DFT results

Crystal	Symmetry	Method	Remark	Energy of mixing from YAl and NiAl in the Pm-3m structure [meV/atom]
YNi3Al4	Im-3m	LAK	doubtful: it includes the strain energy of another functional's geometry	593.8